Calculated properties

[rev-vdW-DF2//r2SCAN+rVV10] bare tungsten(110), reaction C3H7O* → C3H7* + O* at a full inhibitor layer of isopropanol (bound by iPrOH → C3H7O* + ½ H2; 4.0 per nm²), 1.48 nm² supercell (remark: r2SCAN+rVV10 missed its lab check on layers' densities and losses; a higher saddle may lie on the way; an unconfirmed saddle; its electronic state is in doubt): ΔE‡ = 0.64 eV